At the r²SCAN+rVV10 level, a (110) superlattice composed of the perovskites SrTiO3 and SrSnO3 (P21 phase, 1/1 stacking of cation planes, no applied stress) (remark: not checked against measurements) shows an avg. bond distance for Sr of 2.724 Å, a min. Sr bond length of 2.511 Å, an effective number of neighbours coordinating strontium of 10.0, a Δr_max(Sr) from the ideal site of 0.09 Å, an avg. bond distance for Sn of 2.040 Å and a min. Sn bond length of 2.021 Å.